Al2MgTe4 (No. 97) was studied in PET-OMAD-S (machine-learned potential), where its frequency of the lowest Γ-point optical mode (negative values denote imaginary frequencies) equals -88.28 cm⁻¹.
Within DFT (PBEsol), Mo3W3Pt2 (R32) is found to have a frequency of the lowest Γ-point optical mode (negative values denote imaginary frequencies) of 88.56 cm⁻¹.
Within DFT (r2SCAN), Au2RbCs3AsP (No. 6) is found to have a frequency of the lowest Γ-point optical mode (negative values denote imaginary frequencies) of 32.51 cm⁻¹.
Within DFT (r2SCAN), GeSi7 (P-4m2) (+4.5% biaxial strain in the (001) plane) is found to have a frequency of the lowest Γ-point optical mode (negative values denote imaginary frequencies) of 116.9 cm⁻¹, a lattice thermal conductivity at 300 K, averaged over x, y and z of 60.31 W/m·K, a 300 K lattice thermal conductivity (LTC) transverse to the c axis of 72.32 W/m·K, a κ_ph ∥ c at 300 K of 36.30 W/m·K and an average κ_L at 300 K (isotopically pure) of 66.96 W/m·K.
Within hybrid DFT (HSE06), W4ZrSc (No. 216) (-1.5% equibiaxial strain in (111)) is found to have a frequency of the lowest Γ-point optical mode (negative values denote imaginary frequencies) of 139.5 cm⁻¹.
In2Ba3O6 (No. 139) (+3% [110]/[001] shear strain) was studied in DFT (r2SCAN), where its frequency of the lowest Γ-point optical mode (negative values denote imaginary frequencies) equals 59.78 cm⁻¹.
Within DFT (PBEsol), Cu3YB2 (No. 191) is found to have a frequency of the lowest Γ-point optical mode (negative values denote imaginary frequencies) of 144.5 cm⁻¹.
Within DFT (PBEsol), PdPtMgSi (No. 47) is found to have a frequency of the lowest Γ-point optical mode (negative values denote imaginary frequencies) of 62.78 cm⁻¹.